acetic acid adsorbed on hydroxylated MgO(111), with 13.1 bridging OH per nm², non-dissociative adsorption, θ = 1.09 nm⁻² | r2SCAN+rVV10 | H-bond distance (shortest), adsorbate O-H donor, H···O acceptor: 1.37 Å | largest-magnitude change in O-H bond length on adsorption (signed): 0.126 Å | largest-magnitude change in C-O bond length on adsorption (signed): -0.044 Å | largest change in C-C bond length on adsorption: 0.010 Å